First-principles data

crystal  space group  system  theory  remark  result  measured
paramontroseite VO2  -  (001) slab  r2SCAN  -  electron work function 5.73 eV  VO2 (P21/c): work function 4.81 eV
orthorhombic CrGe2O6  Fdd2  -  r²SCAN+U  -  current spin polarization along the optimal direction 0.00 %; maximum altermagnetic splitting ΔE_max 0.00 eV; avg. altermagnetic splitting ΔE_avg 0.000 eV; stabilization energy of the best altermagnetic state over the best non-altermagnetic state 0.0 meV per magnetic atom  -
orthorhombic PtWO4  Cmcm  spin polarisation off  HSE06  -  calculated minimum direct band gap 1.47 eV; mass density 7.17 g/cm3  -
cubic spinel ZnAl2S4  -  -  DD-r²SCANH with spin-orbit coupling  -  minimum direct energy gap less the fundamental gap with the dielectric-dependent hybrid DD-r²SCANH 0.00 eV  -
Na3AcBi2Se6  C2/m  light: 520, lifetime: 1, gap: HSE06, bands: semilocal  AMSET (on r²SCAN's bands)  -  electron mobility (μe) of the cell's absorber 5.1 cm² V⁻¹ s⁻¹; hole mobility μp in the solar cell 8.6 cm² V⁻¹ s⁻¹  -
monoclinic SrTeF6  P21/c  -  r2SCAN  -  V/N 15.6 Å3/atom  -
monoclinic RhVS4  Cm  -  r²SCAN+rVV10  -  V/N 17.6 Å3/atom  -
tetragonal Nb5Fe2Al13  I4/m  -  PBEsol  -  modulus of rigidity 90 GPa; tensile modulus 222 GPa  -
orthorhombic AgNiFeSnO5  Pca21  -  r²SCAN+U  -  magnetic moment per atom 0.00 μ_B/atom  -
tetragonal Ti4O3N2  P4/nmm  -  r2SCAN  -  heat of formation -2.62 eV/atom  -
trigonal Gd3In5S12  P3m1  -  r2SCAN  -  mass density 4.56 g/cm3; decomposition energy ΔEd (compound minus competing phases) 58 meV/atom; cohesive energy 4.28 eV/atom  -
K2CuMn2(SH)S3  Aem2  -  r2SCAN  -  magnetic moment per atom 0.00 μ_B/atom  -
trigonal Ni4Co3V9B18N18Cl32  P3m1  -  r2SCAN  -  heat of formation -1.39 eV/atom  -
monoclinic FeIn2Si  P21  -  r2SCAN  -  calculated band gap 0.00 eV  -
tetragonal ordered InTe0.5S2.5  I-4  -  r²SCAN+rVV10  -  V/N 24.6 Å3/atom  -
monoclinic PbZr3O2  C2/m  -  r²SCAN+rVV10  -  magnetic moment per atom 0.00 μ_B/atom  -
LaMoN3  Cm  -  r2SCAN  -  bulk modulus B 99 GPa  -
orthorhombic Sr5O3  Pmmn  -  r2SCAN  the magnetic order is undecided  largest atom-resolved magnetic moment 0.07 Bohr magnetons; saturation magnetisation μ_0M_s 0.00 T; magnitude of the spin polarisation of the Fermi-level density of states 3 %  -
GaO  Pnnm  -  r²SCAN+rVV10  -  mass density 4.77 g/cm3; cohesive energy 4.69 eV/atom  -
LaScCo2C2  P21  -  PBEsol  -  modulus of rigidity 35 GPa; tensile modulus 98 GPa  -
CrRhSbO6  P42nm  -  r²SCAN+U  -  modulus of rigidity 110 GPa; tensile modulus 284 GPa  -
cubic Ti4Ni2C  Fd-3m  -  r2SCAN  -  V/N 13.1 Å3/atom  -
CdPo  P63mc  -  PBEsol  -  calculated band gap 0.00 eV  -
CuNb2O6  Pbcn  -  r²SCAN+U  -  mass density 5.63 g/cm3; decomposition energy ΔEd (compound minus competing phases) -3 meV/atom  CuNb2O6 (phase not stated): density 5.6 g/cm³